DFT results

Within HSE06, BiI$_3$Rb$_4$Sn (R3m) is found to have a calculated bandgap energy of 0.46 eV.
Within PBE, MgFe2SiO6 (P-1) is found to have a maximum local moment m$_{max}$ of 3.44 μ_B, a saturation magnetic polarisation J$_s$ of 0.00 T and an energy by which FM order is favored over the best competing order of -398 meV per magnetic atom.